Calculated properties

A surface Si atom (bonded to 3 Si, and to Al of the adsorbate; level with the adsorbate-free surface's top heavy atom) beside the adsorbed product of the step Si-H* + AlMe2(OiPr) → Si-AlMe(OiPr)* + CH4 on H–Si(100)(2×1) with one Si–H bond per dimer atom (adsorbed at an areal density of 0.85/nm²) was studied in r2SCAN ΔSCF on r2SCAN+rVV10 geometries (remark: its lab check passed, but had no case like this; the product may have lower forms), where its Si 2p3/2 BE (vs. E_vac of the adsorbate-free surface, one-point calibration to experiment) equals 103.69 eV, its ΔEB(Si 2p3/2) relative to the substrate line equals -0.16 eV, its initial-state contribution to the Si 2p3/2 core-level shift relative to the substrate peak equals -0.25 eV and its core-hole screening contribution to the Si 2p3/2 BE shift relative to the substrate signal equals 0.09 eV.
Within HSE06 ΔSCF on r2SCAN+rVV10 geometries, a surface Si atom (bonded to 3 O, and to F of the adsorbate; 1.7 Å below the adsorbate-free surface's top heavy atom) beside reacted F2 (split into F (on Si) and FHO (with OH from the slab, with no bond to the surface)) on amorphous SiO2 with 4.1 OH groups/nm² (adsorbed at an areal density of 0.69/nm²) (remark: its lab check passed, but had no case like this; one small patch, and a learned potential made the glass; the surface is metastable, as it has a lower form; other products may be lower) is found to have a Si 2p3/2 BE (vs. E_vac of the adsorbate-free surface, one-point calibration to experiment) of 109.20 eV and a ΔEB(Si 2p3/2) relative to the substrate line of 0.29 eV.
A surface Si atom (bonded to 3 Co and 3 Si, and to Cl of the adsorbate; 0.2 Å below the adsorbate-free surface's top heavy atom) beside reacted ClF3 (split into Cl (on Si) and 3 × F (on Si)) on adsorbate-free CoSi2(111) cut to expose an intact Si-Co-Si sandwich layer (adsorbed at an areal density of 0.91/nm²) was studied in PBEsol ΔSCF on r2SCAN+rVV10 geometries (remark: its lab check passed, but had no case like this; other products may be lower), where its Si 2p3/2 BE (vs. EF, one-point calibration to experiment) equals 100.20 eV and its ΔEB(Si 2p3/2) relative to the substrate line equals 0.62 eV.
A Si atom (in SiH3; bonded to 3 H, and to N of the surface) of reacted SiH4 (split into SiH3 (on N and Si) and H (on Si)) on bare β-Si3N4(0001) (coverage 0.67 per nm²) was studied in PBEsol ΔSCF on r2SCAN+rVV10 geometries (remark: its lab check passed, but had no case like this; the surface is metastable, as it has a lower form; other products may be lower), where its Si 2p3/2 BE (vs. E_vac of the adsorbate-free surface, one-point calibration to experiment) equals 107.36 eV and its ΔEB(Si 2p3/2) relative to the substrate line equals 0.64 eV.
Within PBEsol ΔSCF on r2SCAN+rVV10 geometries, a Si atom (in SiH3; bonded to 3 H, and to 2 Ni and Si of the surface) of reacted SiH4 (split into SiH3 (on Ni and Si) and H (on Si)) on NiSi(010) (clean surface, Pnma indexing, b = shortest axis) (adsorbed at an areal density of 0.89/nm²) (remark: its lab check passed, but had no case like this; the thin slab distorts; the surface is metastable, as it has a lower form; other products may be lower) is found to have a Si 2p3/2 BE (vs. EF, one-point calibration to experiment) of 100.18 eV and a ΔEB(Si 2p3/2) relative to the substrate line of 0.41 eV.
A surface Si atom (bonded to 3 Si and 4 Ti, and to Al of the adsorbate; 0.6 Å below the adsorbate-free surface's top heavy atom) beside intact adsorbed AlMe3 on bare C54-TiSi2(001) (coverage 0.64 per nm²) was studied in PBEsol ΔSCF on r2SCAN+rVV10 geometries (remark: its lab check passed, but had no case like this; the thin slab distorts; the surface is metastable, as it has a lower form; a bond of the surface opens), where its Si 2p3/2 BE (vs. EF, one-point calibration to experiment) equals 99.17 eV and its ΔEB(Si 2p3/2) relative to the substrate line equals 0.02 eV.
Within HSE06 ΔSCF on r2SCAN+rVV10 geometries, a Si atom (bonded to 3 C and Cl) of intact adsorbed SiMe3Cl on clean (100) surface of MgO (adsorbed at an areal density of 0.71/nm²) (remark: its lab check passed, but had no case like this; at best metastable, as a reacted form is lower) is found to have a Si 2p3/2 BE (vs. E_vac of the adsorbate-free surface, one-point calibration to experiment) of 106.50 eV.
Within r2SCAN ΔSCF on r2SCAN+rVV10 geometries, a Si atom (in C6H16NSi; bonded to 2 H and N, and to O of the surface) of reacted SiH3(NiPr2) (split into C6H16NSi (on O) and H (on Hf)) on clean (-111) face of HfO2 in the monoclinic phase (adsorbed at an areal density of 0.76/nm²) (remark: its lab check passed, but had no case like this; other products may be lower) is found to have a Si 2p3/2 BE (vs. E_vac of the adsorbate-free surface, one-point calibration to experiment) of 106.64 eV.